Compound; Case; Theory; Remark; Infrared intensity (per cell, field normal to the surface) [km/mol]
(101) surface of α-cristobalite SiO₂ with 4.9 Q³ silanols/nm²; "band of the Si-O stretch of OH bonded to Si (mixed with the bend of OH bonded to Si; motion of the slab's own bonds; 7 modes per cell) at the reacting site before the step O-SiMe3* + BCl3 → O-BCl2* + SiMe3Cl (earlier: SiMe3(NMe2) binds at O-H and loses NMe2 as HNMe2), cell area 1.6 nm²"; DFT (PBEsol); not checked against measurements; 440